Simulation summary

With transition-state theory on r²SCAN+rVV10, we obtain for MoF6 adsorbed on a full inhibitor layer of butanethiol (bound by BuSH → C4H9S* + ½ H2; 6.1 per nm²), less one molecule per cell, on bare W(110) (1.48 nm² cell) (remark: not checked against measurements; the inhibitors move aside, over an unknown barrier; the reference layer relaxed to a lower form; with estimated vibrations) an Arrhenius E_des for intact molecular desorption at 400 °C of 3.54 eV, a log10 of the prefactor of molecular desorption in s⁻¹ at 400 °C of 16.6, a log10 k_des (k_des in s⁻¹) for desorption of the intact molecule at 250 °C of -17.5, a log10 k_des (k_des in s⁻¹) for desorption of the intact molecule at 400 °C of -9.9 and a log10 k_des (k_des in s⁻¹) for desorption of the intact molecule at 550 °C of -5.1. With optB88-vdW//r²SCAN+rVV10, we obtain for bis(ethylcyclopentadienyl)ruthenium adsorbed on a full inhibitor layer of aniline (bound by aniline → C6H6N* + ½ H2; 4.3 per nm²) on pristine NiAl(110) (simulation cell cross-section 0.92 nm²) (remark: not checked against measurements) a molecular adsorption energy, E(surface + molecule) − E(surface) − E(molecule) of -1.02 eV. Calculations on the reaction O-H* + HfCl4 → O-HfCl3* + HCl at a full inhibitor layer of butylphosphonic acid (bound by BuPO3H2 + OH* → PC4H10O3* + H2O; 5.4 per nm²), less one molecule per cell, on amorphous Al2O3 with 7.2×10¹⁴ OH/cm² (1.11 nm² supercell, gas pressure 10 Pa) with transition-state theory on optB88-vdW//r²SCAN+rVV10 (remark: not checked against measurements; from a constrained structure, not a true saddle; one patch of a glass that a learned potential made; the products lie above the transition state; the reference layer relaxed to a lower form; the slab has a lower form; the top may be a constrained point on the way into the layer; with estimated vibrations) yield a log k (base 10, k in s⁻¹) for the surface reaction from the adsorbed state at 250 °C of 5.3. With transition-state theory on optB88-vdW//r²SCAN+rVV10, we obtain for tetrakis(dimethylamido)hafnium adsorbed on bare Ru(10-10) (0.92 nm² cell) (remark: not checked against measurements; crowded by its periodic images; its electronic state is in doubt; r2SCAN+rVV10's magnetism here may be an artefact) an Arrhenius E_des for intact molecular desorption at 250 °C of 4.08 eV, a log10 k_des (k_des in s⁻¹) for desorption of the intact molecule at 150 °C of -25.0, a log10 k_des (k_des in s⁻¹) for desorption of the intact molecule at 250 °C of -15.7, a log10 k_des (k_des in s⁻¹) for desorption of the intact molecule at 350 °C of -9.4 and a log10 k_des (k_des in s⁻¹) for desorption of the intact molecule at 450 °C of -4.8. Calculations on the reaction Ru(dmpd)* + H2 → RuH(dmpd)* + H* (with that H on an atom that held the fragment) on amorphous HfO2 with 6.7 OH·nm⁻² following the surface reaction O-H* + Ru(dmpd)2 → O-Ru(dmpd)* + Hdmpd (simulation cell cross-section 1.19 nm²) with optB88-vdW//r²SCAN+rVV10 (remark: not checked against measurements; one patch of a glass that a learned potential made; the precursor's own reaction is doubtful) yield an activation barrier relative to the adsorbed state of 0.95 eV and a transition-state energy relative to the separated reactants of 0.66 eV. Calculations on the reaction hexyne → C6H10* (in which its C bonds to the surface's N; hexyne = 3-hexyne) on bare cubic TaN(100), distorted (1.54 nm² cell) with optB88-vdW//r²SCAN+rVV10 (remark: r2SCAN+rVV10 missed its lab check on barriers; a structure isn't fully relaxed; its electronic state is in doubt; the ideal slab's distortion is peculiar to this cell) yield an activation barrier relative to the adsorbed state of 1.41 eV and a transition-state energy relative to the separated reactants of -0.83 eV. Calculations on the reaction C5H10F3OSi* + H* → C5H11F3OSi at a full inhibitor layer of (dimethylamino)dimethyl(3,3,3-trifluoropropyl)silane (bound by SiMe2(C2H4CF3)(NMe2) + H* → SiC5H10F3* + C2H7N; 2.1 per nm²) on amorphous SiO2 with 4.1×10¹⁴ OH/cm² (simulation cell cross-section 1.45 nm²) with transition-state theory on optB88-vdW//r²SCAN+rVV10 (remark: r2SCAN+rVV10 missed its lab check on layers' densities and losses; one patch of a glass that a learned potential made; the reference surface relaxed to a lower form; the slab has a lower form) yield an Arrhenius activation energy for desorption of the gaseous product at 250 °C of 1.09 eV and a log10 of the first-order rate constant for desorption of the gaseous product in s⁻¹ at 250 °C of 7.4. With rev-vdW-DF2//r²SCAN+rVV10, we obtain for the reaction Ru(EtCp)2 → Ru(EtCp)* + EtCp* (Ru(EtCp)2 = bis(ethylcyclopentadienyl)ruthenium) at a full inhibitor layer of 1,2-ethanedithiol (bound by ethanedithiol → C2H5S2* + ½ H2; 6.1 per nm²) on bare Cu(111) (1.48 nm² cell) (remark: not checked against measurements; a surface atom is drawn up, over an unknown barrier; from a constrained structure, not a true saddle) a transition-state energy relative to the separated reactants of 2.35 eV and an activation barrier relative to the adsorbed state of 3.00 eV.